First-principles data

According to r2SCAN, Al diffusion along the Σ13 (510)[001] symmetric tilt grain boundary in bcc Mo (remark: this method missed its lab check) has a segregation energy from the energetically most favorable site in bulk molybdenum (negative if exothermic) of -0.30 eV.